DFT results

AsTe in Fm$\bar{3}$m, cubic, +2.4% uniaxial strain along [111]
functional: CHGNet 0.3.0 (machine-learned potential)
volume: 26 Å3/atom